r2SCAN+rVV10 gives Au4MgSc3 (space group R-3m) a volume of 19 Å³/atom. DFT (r2SCAN) gives NaTa3O8 (space group P21/c) a lattice thermal conductivity κ_a at room temperature from r2SCAN BTE calculations of 3.19 W/(m·K), a lattice contribution to the thermal conductivity along b at room temperature (Boltzmann transport, r2SCAN meta-GGA) of 4.96 W/(m·K), a phonon thermal conductivity along the c axis at room temperature from r2SCAN Boltzmann transport calculations of 2.83 W/(m·K), a r2SCAN BTE mean free path Λ_50 at 50% thermal conductivity accumulation at room temperature of 38.1 nm, a direction-averaged phonon thermal conductivity of the isotopically pure crystal at room temperature from the Boltzmann transport equation with r2SCAN of 3.60 W/(m·K) and a 4-phonon to total scattering rate ratio for heat-carrying modes (phonon BTE, r2SCAN, 300 K) of 4.3 %.